First-principles data

C₂Nb₄PZn in P6̄m2 by DFT (r2SCAN) → V/N 14.1 Å³/atom
C₁₄H₁₄BrF₃O₂ in P1̄ by r2SCAN+SOC → valence-band spin splitting 0.00 meV, k-linear spin-splitting coefficient of the valence band 0.00 eV Å, SOC-induced conduction-band spin splitting 0.00 meV, coefficient α of the linear-in-k spin splitting in the conduction band 0.00 eV Å
CsP₂S₄ScSe₃ in C2 by r2SCAN+rVV10 → S 3p electron count per atom (filled states) 4.6, occupied S 3p band centre relative to the VBM -2.26 eV
AsBaO₅Pd in C2/c by hybrid DFT (HSE06) → calculated min. direct gap 1.49 eV
Mg-Au-Zn compound Mg₈AuZn₂ in Immm by DFT (r2SCAN) → worst-axis ρ0λ 16.1 ×10⁻¹⁶ Ω m²
Hf6CuZn5 in Immm by DFT (r2SCAN) → real dielectric function ε1(633 nm) 4.6, Im(ε) at 633 nm 24
NaP₂S₆V in Fdd2 by DFT (r2SCAN) → average net Bader charge per Na atom 0.88 e, average net Bader charge per V atom 1.55 e, average net Bader charge per P atom 1.31 e, average net Bader charge per S atom -0.84 e
Zr₃TaN₄ (zirconium tantalum nitride) in R3̄m by DFT (r2SCAN) → bulk elastic modulus 283 GPa
Li₂GdYF₈ (lithium gadolinium yttrium fluoride) in I4̄ by DFT (r2SCAN) → calculated min. direct gap 6.94 eV
Mn-Pd-In compound Mn₂Pd₃In in Cmmm by DFT (r2SCAN) → Bader volume averaged over Mn sites 11.8 Å3, Bader volume averaged over Pd sites 18.2 Å3, Bader volume averaged over In sites 15.9 Å3
Co5(TeO3)4Br2 in C2/c by r2SCAN+U+rVV10 → density-of-states mass md* for holes 4.4 m0, effective valence band density of states (300 K) 2.3e+20 per cm³, E(VB) − E(VB−1) in the spin channel of the valence-band maximum 0.03 eV
KHg2 in Imma by DFT (r2SCAN) → Bader volume averaged over K sites 22.6 Å3, Bader volume averaged over Hg sites 36.3 Å3
Li3Pa2PuSe6 in C2/m by DFT (r2SCAN) → Bader volume averaged over Li sites 4.1 Å3, Bader volume averaged over Pa sites 22.1 Å3, Bader volume averaged over Pu sites 22.0 Å3, Bader volume averaged over Se sites 34.4 Å3
Ca6ScS8 in Fm-3m by DFT (r2SCAN) → Ca 3d partial density of states at the Fermi level per eV per Ca atom 0.060, Sc 3d partial density of states at the Fermi level per eV per Sc atom 0.026, S 3p partial density of states at the Fermi level per eV per S atom 0.91
V-Ru compound V₂Ru₃ in I4/mmm by DFT (r2SCAN) → closest V–Ru contact distance 2.47 Å
HfTi2V in P4/mmm by DFT (r2SCAN) → V/N 18.0 Å³/atom
La₂NSc₂Si₂ in I4/mmm by DFT (r2SCAN) → La 5d electron count per atom (filled states) 2.1, La 5d-band center vs. EF (occupied states) -2.10 eV, La 4f electron count per atom (filled states) 0.1, La 4f-band center vs. EF (occupied states) -1.76 eV, Sc 3d electron count per atom (filled states) 1.6, Sc 3d-band center vs. EF (occupied states) -2.67 eV
YCoNiSi₂ (yttrium cobalt nickel silicide) in I4̄m2 by DFT (r2SCAN) → Bader volume averaged over Y sites 14.3 Å3, Bader volume averaged over Co sites 13.9 Å3, Bader volume averaged over Ni sites 14.0 Å3, Bader volume averaged over Si sites 15.8 Å3
SrPt4Sn in F-43m by DFT (r2SCAN) → Bader volume averaged over Sr sites 15.6 Å3, Bader volume averaged over Pt sites 19.6 Å3, Bader volume averaged over Sn sites 20.1 Å3
Sc₂Fe₆Ge₃ (scandium iron germanide) in P6̄2m by DFT (r2SCAN) → Sc 3d partial density of states at the Fermi level per eV per Sc atom 0.67, Fe 3d partial density of states at the Fermi level per eV per Fe atom 0.60, Ge 4s partial density of states at the Fermi level per eV per Ge atom 0.017, Ge 4p partial density of states at the Fermi level per eV per Ge atom 0.28
Rb₂TlGaBr₄ (rubidium thallium gallium bromide) in P2/m by r2SCAN+rVV10 → enthalpy of formation -1.32 eV atom⁻¹
La-Co-Sn compound La₂Co₂Sn in C2/c by DFT (r2SCAN) → calculated band gap with SOC 0.00 eV
Ti₃TaN (titanium tantalum nitride) in C2/m by DFT (r2SCAN) → closest Ti–N contact distance 2.05 Å, closest Ti–Ta contact distance 2.80 Å
PtSe2Cl2 in C2/m by r2SCAN+rVV10 → V/N 22.7 Å³/atom